Calculations on the CoO⁺ + F + 2e⁻ channel in electron ionization of gaseous CoOF with r2SCAN-D4//ωB97X-D3(BJ) (remark: not checked against measurements) yield a thermochemical threshold energy at 0 K of 13.86 eV.